DFT results

Task: estimate the DFT-r2SCAN result for the (210) face of Ta<sub>4</sub>Ni<sub>3</sub>PtB<sub>4</sub> in Pm, #6 (NSP calculation).
Answer: surface energy γ 2.84 J m⁻²

Q: What does DFT-r2SCAN give for the (100) face of germania (GeO<sub>2</sub>) in C2/m, #12?
A: The surface energy γ is 0.42 J m⁻².

Q: What does r2SCAN+rVV10 give for the (021) face of PbBiFeMoO<sub>6</sub>F in Cc, #9 (remark: perhaps lowered by a distortion)?
A: The surface energy γ is 0.26 J m⁻².

Task: estimate the DFT-r2SCAN result for the (1-10) face of Ba<sub>6</sub>Bi<sub>2</sub>O<sub>11</sub> in P1, #1 (remark: may be polar).
Answer: surface energy γ 0.60 J m⁻²

Q: What does DFT-r2SCAN give for the (331) face of ScHgAl in F-43m, #216 (remark: may be polar)?
A: The surface energy γ is 1.36 J m⁻².

Q: What does DFT-r2SCAN give for the (112) surface of Hf2SnO2 in I4/mmm?
A: The surface energy γ is 1.17 J m⁻².

Q: What does r2SCAN+rVV10 give for the (01-13) face of CrSeI in P3m1, #156 (remark: may be polar)?
A: The surface energy γ is 0.40 J m⁻².

Q: What does r2SCAN+rVV10 give for the (120) face of BeBrF in Pbcm, #57?
A: The surface energy γ is 0.10 J m⁻².

Q: What does DFT-r2SCAN give for the (30-32) face of HoPtAu in P-62m, #189?
A: The surface energy γ is 1.23 J m⁻².

Q: What does r2SCAN+U give for the (11-1) face of MnSnO<sub>4</sub> in P2<sub>1</sub>/c, #14?
A: The surface energy γ is 1.24 J m⁻².

Q: What does DFT-r2SCAN give for the (100) face of TaWO<sub>4</sub> in I4<sub>1</sub>md, #109?
A: The surface energy γ is 1.51 J m⁻².

Task: estimate the DFT-r2SCAN result for the (111) face of CeCoB<sub>4</sub> in Cmmm, #65.
Answer: surface energy γ 1.97 J m⁻²

Q: What does r2SCAN+rVV10 give for the (001) surface of PBrCl4 in P4/nmm?
A: The surface energy γ is 0.18 J m⁻².

Q: What does DFT-r2SCAN give for the (213) surface of Fe5AlB2 in I4/mcm?
A: The surface energy γ is 2.26 J m⁻².

Task: estimate the DFT-r2SCAN result for the (110) surface of Ag5(BF4)2F4 in P-1.
Answer: surface energy γ 0.26 J m⁻²

Q: What does r2SCAN+rVV10 give for the (10-3) face of NaTlBr<sub>4</sub> in P2<sub>1</sub>/c, #14?
A: The surface energy γ is 0.19 J m⁻².

Task: estimate the r2SCAN+U result for the (60-1) surface of Cu2NiCl6 in C2/m.
Answer: surface energy γ 0.09 J m⁻²

Q: What does r2SCAN+U give for the (100) face of Li<sub>3</sub>Ni<sub>2</sub>RuO<sub>6</sub> in Fddd, #70?
A: The surface energy γ is 1.13 J m⁻².

Q: What does DFT-r2SCAN give for the (310) face of Nb<sub>4</sub>P<sub>3</sub> in I-43d, #220?
A: The surface energy γ is 1.64 J m⁻².

Task: estimate the DFT-r2SCAN result for the (10-12) surface of Zr5Pt3C in P63/mcm.
Answer: surface energy γ 1.94 J m⁻²

Q: What does r2SCAN+rVV10 give for the (100) surface of Mo2MnB2 in P4/mbm?
A: The surface energy γ is 3.53 J m⁻².

Q: What does DFT-r2SCAN give for the (311) face of B<sub>6</sub>O<sub>3</sub>N<sub>4</sub> in Fdd2, #43?
A: The surface energy γ is 1.48 J m⁻².

Q: What does DFT-r2SCAN give for the (112) surface of LiLa2Rh4As3 in P-4m2?
A: The surface energy γ is 1.00 J m⁻².

Task: estimate the DFT-r2SCAN result for the (201) face of W<sub>2</sub>MnB<sub>2</sub> in P4/mbm, #127.
Answer: surface energy γ 3.14 J m⁻²